We ran RPBE on C migration along the hcp Ru (10-12)[1-210] symmetric tilt GB (remark: the same calculation in r2SCAN missed its lab check) and found that its segregation energy relative to the most stable site in bulk Ru (negative = favourable) is -0.70 eV.